{"compound": "Pd3MnO6", "space_group": "Cmmm", "method": "mBEEF", "remark": "doubtful: it includes the strain energy of another functional's geometry", "ΔH_f [eV per atom]": -1.00}